Calculated properties

| compound | space group | system | method | mean transverse normal strain [%] |
|---|---|---|---|---|
| NiCu9 | P-6m2 | -1% uniaxial strain along [11-20] | GGA-PBEsol | 0.292 |
| Al₂InSc₂N₅ | R3̄m, #166 | +2% uniaxial strain along [0001] | GGA-PBEsol | -0.330 |
| BaNi₂GeSn | I4mm, #107 | +2% uniaxial strain along [110] | GGA-PBE | -0.826 |
| ZrHfGe₂O₈ | I4̄, #82 | -3% uniaxial strain along [001] | GGA-PBEsol | 0.746 |
| TaMo3As4 | P-6m2 | +2% uniaxial strain along [0001] | GGA-PBE | -0.771 |
| Ru₂TaTi | P4/mmm, #123 | +2% uniaxial strain along [001] | GGA-PBE | -0.771 |
| W4S7Te | P3m1 | -1.5% uniaxial strain along [11-20] | PBE+D3(BJ) | 0.238 |
| AgSbSe₂ | P4/mmm, #123 | +0.75% uniaxial strain along [110] | r²SCAN | -0.162 |
| Ti₄ZrN₅ | R3̄m, #166 | -1% uniaxial strain along [0001] | GGA-PBEsol | 0.291 |
| Ta2NbCo9 | P-3m1 | -1.5% uniaxial strain along [11-20] | r²SCAN | 0.377 |
| SnSiC2 | P63mc | -1.5% uniaxial strain along [11-20] | GGA-PBEsol | 0.286 |
| β-Mo₂N | - | +1% uniaxial strain along [001] | DFT-LDA | -0.269 |
| CrSr₃N₃ | P6₃/m, #176 | +3% uniaxial strain along [0001] | GGA-PBE | -1.084 |
| SnSi5C4Ge2 | P3m1 | -1.2% uniaxial strain along [1-100] | GGA-PBE | 0.283 |
| GaCuO₂ | R3m, #160 | +1.5% uniaxial strain along [11-20] | GGA-PBEsol | -0.677 |
| Ba2ZrTiO6 | P4/mmm | -2% uniaxial strain along [110] | GGA-PBE | 0.491 |
| CrTiN₂ | P3m1, #156 | +1.5% uniaxial strain along [0001] | GGA-PBE | -0.567 |
| GaAl₃S₆ | R3, #146 | +2.25% uniaxial strain along [0001] | GGA-PBE | -0.455 |
| 21R-SiC | - | +1.5% uniaxial strain along [1-100] | GGA-PBEsol | -0.220 |
| ZnMgO₂ | P3m1, #156 | -3% uniaxial strain along [0001] | GGA-PBEsol | 1.002 |
| AgLiCl₂ | R3̄m, #166 | -2% uniaxial strain along [0001] | r²SCAN | 0.830 |
| Ga₂NaKTe₄ | I422, #97 | -1% uniaxial strain along [110] | GGA-PBEsol | 0.196 |
| Cr₂Ti₂ZrN₅ | R3m, #160 | +3% uniaxial strain along [0001] | GGA-PBE | -0.741 |
| AlInAsSb | P3m1, #156 | +0.5% uniaxial strain along [11-20] | GGA-PBEsol | -0.133 |
| CuAl | R3̄m, #166 | +0.5% uniaxial strain along [0001] | GGA-PBE | -0.119 |
| Sn₄S₃Se₄Te | P3m1, #156 | +3% uniaxial strain along [0001] | r2SCAN+D3(BJ) | -0.194 |
| Sn₃MgO₄ | Cm, #8 | -1.2% uniaxial strain along [001] | PBE+D3(BJ) | 0.182 |
| Ti₂ZrN₃ | P3̄m1, #164 | +1.5% uniaxial strain along [0001] | GGA-PBE | -0.435 |
| wurtzite GaN | P6₃mc, #186 | +0.5% uniaxial strain along [11-20] | GGA-PBEsol | -0.123 |
| Hf₂CN | R3̄m, #166 | -0.75% uniaxial strain along [0001] | GGA-PBEsol | 0.177 |
| NiPtTe₂ | P3̄m1, #164 | +1.5% uniaxial strain along [1-100] | GGA-PBE | -0.603 |
| Ni₃Mn | P4/mmm, #123 | -1.6% uniaxial strain along [001] | GGA-PBE | 0.636 |